Calculations on HfAuAl (F-43m) with hybrid DFT (HSE06) yield a calculated band gap of 0.93 eV.
With G0W0 from r²SCAN (with r²SCAN's spin-orbit coupling added), we obtain for Hg3S2F2 (I213) a smallest direct bandgap in single-shot GW (G₀W₀) with spin–orbit effects of 3.65 eV and a calculated E_g,dir − E_g (G0W0+SOC) of 0.23 eV.
With hybrid DFT (HSE06), we obtain for Ba3LaSb3 (R3c) a calculated band gap of 1.07 eV.
Calculations on KBa2InS4 (Ama2) with DFT (r2SCAN) yield a calculated min. direct gap of 3.03 eV.
Calculations on Li2EuAu2 (P-3m1) with DFT-PBE yield a max. atomic moment of 6.73 μB, a magnetization of 0.00 T, an absolute value of the spin polarization at E_F of 0.0 % and an energy change from FM to the most stable non-FM ordering of -4 meV per magnetic atom.
With DFT (r2SCAN), we obtain for LiLuSi2N4 (Pc) a calculated band gap of 4.27 eV.
Calculations on K2BiCl6 (P21/c) (nonmagnetic calculation) with DFT (r2SCAN) yield a volume per atom of 30.2 Å³ per atom.
With DFT (r2SCAN), we obtain for Lu12Ni5Zn2 (Imm2) (remark: the magnetic order is undecided) a max. atomic moment of 0.09 μB, a magnetization of 0.03 T, an absolute value of the spin polarization at E_F of 3 % and an energy change from FM to the most stable non-FM ordering of 2 meV per magnetic atom.
With r²SCAN+rVV10, we obtain for Pb2PaO4I (P4/mmm) a G of 39 GPa and a Young's modulus (Y) of 100 GPa.
With hybrid DFT (HSE06), we obtain for TlCrSe2 (R3m) a formation energy from the elements of -0.72 eV per atom.
Calculations on RbOsCl6 (C2/c) with r²SCAN+rVV10 yield a volume per atom of 25.7 Å³ per atom.
Calculations on PdNb2Se6 (C2/m) with r²SCAN+rVV10 yield a density ρ of 6.36 g/cc, a formation energy with respect to competing phases of -6 meV per atom, a cohesive energy of 4.61 eV per atom and a total DOS at the Fermi energy of 0.17 per eV per atom.
Calculations on NaCr2O4 (C2/m) with DFT-PBE yield a density ρ of 3.87 g/cc, a formation energy with respect to competing phases of 29 meV per atom, a cohesive energy of 5.05 eV per atom and a total DOS at the Fermi energy of 0.60 per eV per atom.
With r²SCAN+rVV10, we obtain for GeNbO4 (I41/a) a density ρ of 6.37 g/cc, a formation energy with respect to competing phases of 101 meV per atom and a cohesive energy of 6.03 eV per atom.
With DFT (r2SCAN), we obtain for Eu2(SO4)3 (C2) a volume per atom of 18.2 Å³ per atom.
Calculations on Mn6Pd6Ge5 (P-62m) with DFT (r2SCAN) yield a volume per atom of 15.2 Å³ per atom.
Measurements on YAlO3 (Pnma) find a formation enthalpy of -1813.4 kJ/mol (perovskite, 298 K). Calculations on YAlO3 (Pnma) with the RPA on formation and cohesion (on PBEsol's orbitals) yield a cohesive energy in the random-phase approximation of 6.53 eV per atom and an ACFDT-RPA formation energy of -3.65 eV per atom.
Calculations on NaCdSb (Pnma) with r²SCAN+rVV10 yield a total magnetic moment per atom of 0.00 μB/atom.
With PBEsol+DMFT at 600 K with a fixed double counting, paramagnetic, we obtain for Nb2CoB2 (P4/mbm) (double counting: fixed, kelvin: 600) a paramagnetic DMFT band gap of 0.0 eV, a DMFT mass enhancement 1/Z of 2.7, a Sommerfeld constant per formula unit calculated within DMFT of 59.8 mJ/(mol K²), a largest persistent on-site moment along one axis in the paramagnetic DMFT solution of 1.1 μB and a largest unscreened (instantaneous) local moment along one axis within DMFT of 1.70 μB.
Calculations on TiW2O6 (P42/mnm) with DFT (r2SCAN) yield a density ρ of 8.69 g/cc, a cohesive energy of 6.63 eV per atom and a total DOS at the Fermi energy of 0.323 per eV per atom.
Calculations on W2Cl7 (P42/mmc) with r²SCAN+U+rVV10 yield a max. atomic moment of 1.84 μB, a magnetization of 0.00 T and an energy change from FM to the most stable non-FM ordering of -66 meV per magnetic atom.
With DFT (r2SCAN), we obtain for HfTiTaB6 (P6mm) a formation energy from the elements of -0.96 eV per atom.
With hybrid DFT (HSE06), we obtain for CaIn2Te4 (Cccm) a calculated min. direct gap of 1.89 eV.
With hybrid DFT (HSE06), we obtain for Ba2GaTaO6 (R-3m) a calculated band gap of 4.24 eV.